Task: estimate the PBEsol + harmonic transition-state theory on rescaled r2SCAN geometries and vibrations result for fluorine interstitial migration in TiSi2 in Cmcm (along [001], where transport is fastest, 1 bar F2 atmosphere, treated as an ideal dilute solution without compound formation) (remark: not checked against measurements).
Answer: log10 of the permeability in atoms/(m s) (100 °C) 4.1, log10 of the permeability in atoms/(m s) (400 °C) 10.3 and log10 of the permeability in atoms/(m s) (800 °C) 13.2

Q: What does harmonic transition-state theory on optB88-vdW//rev-vdW-DF2 give for the reaction Ti(CH3)* + H* → Ti* + CH4* on Al-terminated Al3Ti(110) (remark: the same calculation in rev-vdW-DF2 missed its lab check on barriers; the saddle is only one stage's, and another may be higher; DFT didn't follow the whole path)?
A: The log10 of the forward rate constant in s⁻¹ (200 °C, per site at unit coverages) is 8.9, the log10 of the forward rate constant in s⁻¹ (300 °C, per site at unit coverages) is 9.7, the log10 of the forward rate constant in s⁻¹ (400 °C, per site at unit coverages) is 10.3 and the log10 of the backward rate constant in s⁻¹ (300 °C, per site at unit coverages) is 8.4.

Q: What does RPBE ΔSCF on r2SCAN+rVV10 geometries give for an N atom (in C6H18N3Ti; bonded to 2 C and Ti) of the adsorbed product of the step Ti(NMe2)4 → Ti(NMe2)3* + NMe2* on bare (110)-oriented molybdenum surface (surface coverage 0.89 nm⁻²) (remark: its lab check passed, but had no case like this; the product may have lower forms; the hole is probably overscreened in this small cell)?
A: The core-level N 1s binding energy (from the Fermi level, calibrated to one measured line) is 398.00 eV.

Q: What does PBEsol + non-self-consistent spin-orbit coupling on rescaled r2SCAN geometries give for a freestanding 0.99-nm-thick (0001)-oriented thin film of WC in P-6m2 (7 atomic planes, both outermost planes W, [11-20] transport at 300 K) (remark: not checked against measurements)?
A: The ballistic conductance per width (Fermi level shifted by -0.2 eV) is 7.01 G₀/nm, the ballistic conductance per width (Fermi level shifted by -0.1 eV) is 7.01 G₀/nm, the ballistic conductance per width (Fermi level shifted by +0.1 eV) is 6.56 G₀/nm and the ballistic conductance per width (Fermi level shifted by +0.2 eV) is 6.10 G₀/nm.

Q: What does DD-PBE0 on r2SCAN geometries give for an extra cobalt atom in organosilicate glass (SiCOH) in which every Si bears one methyl group (charge state -1, EF at midgap, averaged over the lowest-energy site of each cell) (remark: not checked against measurements; the glass is a bond-switching model)?
A: The solution energy (against a free Co atom) is 2.20 eV.

Q: What does RPBE + transition-state theory with r2SCAN vibrations give for the Al adatom on the Al/Au-terminated (10-1) surface of P21/m AuAl (ideally cleaved surface, lowest-energy termination, cell angle β = 92°) (remark: the same calculation in r2SCAN missed its lab check on pure metals' adatoms; may depend on the cell's size; this ideal face wouldn't be stable in equilibrium)?
A: The log10 of the defect's own diffusion coefficient in cm²/s at 300 °C (along [010]) is -3.5.

Task: estimate the optB88-vdW//rev-vdW-DF2 result for the reaction MoI2* + H* → MoI* + HI* on Si-terminated hexagonal MoSi2(10-11) (remark: this method puts whole depositions too far uphill).
Answer: reaction energy (each species adsorbed separately) 1.39 eV

Q: What does r2SCAN-D4//ωB97X-D3(BJ) give for gaseous RuH2Cl2 (name: dichlorodihydridoruthenium) (remark: the singlet is spin-contaminated, so the true gap is probably about twice this)?
A: The electronic energy of the singlet relative to the triplet is 0.32 eV.

Task: estimate the r2SCAN+rVV10 result for the reaction HBr(g) → HBr(surface, split or whole) on HBr-adsorbed Si(100) (θ = 0.8 HBr/nm², clean starting surface: p(2×2), buckled dimers) (surface unit cell of 1.18 nm²) (remark: this method missed its lab check on metals).
Answer: mean reaction energy (from zero up to this coverage) -3.00 eV

Task: estimate the rev-vdW-DF2 result for the AbC/AcB structure of antiparallel (AP) bilayer SnS2 (under +2% biaxial strain, stacking listed bottom to top, anions in uppercase) (remark: not checked against measurements; sensitive to the choice of valence shells).
Answer: interlayer spacing between the facing atomic planes 2.878 Å

Task: estimate the ωB97M-V//ωB97X-D3(BJ) result for Cl loss from NFCl⁺ to give NF⁺ in the gas phase (remark: not checked against measurements).
Answer: dissociation energy at 0 K 3.60 eV

Q: What does ωB97M-V//ωB97X-D3(BJ) give for gaseous Ir(CO)3(NO) (name: tricarbonyl(nitrosyl)iridium) (remark: not checked against measurements; far from the other functionals)?
A: The adiabatic ionization energy is 7.80 eV.

Task: estimate the r2SCAN+rVV10 result for polar orthorhombic (Pca21) Hf0.5Zr0.5O2 with Fe on 6.25% of the cation sites and compensating vacancies on 1.56% of the O sites (stress-free, one quasi-random Hf15Zr15Fe2O63 cell, uniform polarization reversal with the polar and spacer layers swapping roles) (remark: not checked against measurements; another path to the same state is lower).
Answer: switching barrier 89.7 meV per formula unit

Task: estimate the BEEF-vdW on rescaled rev-vdW-DF2 geometries result for outward diffusion of B at the Ta(110) surface (1.6 B atoms/nm², from its most stable site up to 2.15 Å deep to that on the surface) (remark: not checked against measurements).
Answer: overall barrier (without zero-point energy) 1.07 eV

Q: What does RPBE ΔSCF on r2SCAN+rVV10 geometries give for an S atom (in F4S; bonded to 4 F) of reacted SF6 (split into F4S (on Co) and 2 × F (on Co)) on bare (0001)-oriented cobalt surface (surface coverage 1.19 nm⁻²) (remark: its lab check passed, but had no case like this; other products may be lower)?
A: The core-level S 2p3/2 binding energy (from the Fermi level, calibrated to one measured line) is 167.95 eV.

Q: What does optB88-vdW//rev-vdW-DF2 give for the elementary step *Al(CH3CH(CH2)CH3) + *H → *Al + *CH3CH(CH3)CH3 on the Al/Ir termination of IrAl(110) (remark: the same calculation in rev-vdW-DF2 missed its lab check)?
A: The activation barrier from the separately adsorbed reactants is 1.88 eV.

Task: estimate the r2SCAN+rVV10 result for NbOI2-structured monolayer NbOCl2 (biaxial strain ε = +2%, relaxation started from a polar configuration) (remark: not checked against measurements).
Answer: 2D stress along the metal-oxygen chain axis (positive if tensile) 2.08 N/m and 2D stress along the halogen-bridged axis (positive if tensile) 1.53 N/m

Task: estimate the harmonic transition-state theory on r2SCAN+rVV10//rev-vdW-DF2 result for the reaction Ru(tmm)(CO)2* → Ru(CO)2* + tmm* on Ru/Si-terminated CsCl-type RuSi(110) (tmm: trimethylenemethane) (remark: the same calculation in rev-vdW-DF2 missed its lab check on barriers; close to its periodic image, so may depend on the cell's size).
Answer: log10 of the forward rate constant in s⁻¹ (200 °C) -1.1, log10 of the forward rate constant in s⁻¹ (300 °C) 1.4, log10 of the forward rate constant in s⁻¹ (400 °C) 3.2 and log10 of the backward rate constant in s⁻¹ (300 °C, per site at unit coverages) 2.2

Task: estimate the rev-vdW-DF2 result for N in place of one Cu atom in the top plane of the Cu(110) surface (N relaxes off the site) (remark: this method missed its lab check on pure metals).
Answer: substitution energy (N taken from gaseous NH3 minus 3/2 H2, Cu returned to solid Cu) 2.31 eV and segregation energy (from the like site 3.7 Å deep, negative if this site is favored) -1.18 eV

Task: estimate the DFT-r2SCAN result for the V_Ru defect in Al3Ru2 in I4/mmm (remark: this method missed its lab check on diffusion in compounds; uses lower magnetic states in which it wasn't relaxed).
Answer: effective formation energy (stoichiometric crystal at 300 °C) 2.09 eV

Task: estimate the ωB97M-V//r2SCAN+rVV10 result for the reaction O-H* + HfCp(NMe2)3 → O-Hf(C5H5)(NMe2)2* + HNMe2 (HfCp(NMe2)3 = (cyclopentadienyl)tris(dimethylamido)hafnium) at a full inhibitor layer of methanesulfonic acid (bound by MeSO3H + OH* → CH3SO3* + H2O; 4.2 per nm²), less one molecule per cell, on a-HfO2 with an OH site density of 6.7 sites/nm² (1.19 nm² surface unit cell) (remark: not checked against measurements; one patch of a glass that a learned potential made; the reference layer relaxed to a lower form).
Answer: reaction energy (from the separated reactants to the separated products) 0.36 eV

Q: What does r2SCAN-D4//ωB97X-D3(BJ) give for the gas-phase dissociative ionization e⁻ + AlMe(nPr) → AlMe + nPr⁺ (rearranged) + 2 e⁻ (remark: not checked against measurements)?
A: The thermochemical threshold energy at 0 K is 9.00 eV.

Q: What does r2SCAN with semicore states give for an O atom (bonded to 2 In and 2 Zn at 1.97 to 2.16 Å) in amorphous oxide of In and Zn in the atomic ratio 1:1 (non-defective cell, melt-quench realization 3) (remark: such values missed their lab check; a learned potential made the glass)?
A: The quadrupole coupling C_Q of ¹⁷O is -3.26 MHz.

Q: What does r2SCAN+rVV10 give for the reaction Si-O + H2 → Si-H + H-O of one molecule with one Si-O bond in HfSiO4 (amorphous) (at one 1.65 Å bond picked as typical, with the attacked Si bonded to 4 O, and the leaving O to 1 Si and 2 Hf at angles of 95° and 127° to the bond, at the transition state) (remark: a learned potential made the glass; other bonds change too; a higher saddle may lie on the way)?
A: The Bader charge of the attacked Si is 3.18 e, the Bader charge of the leaving O is -1.30 e, the Bader charge of the molecule's attacking H is -0.38 e and the Bader charge of the transferred H is 0.28 e.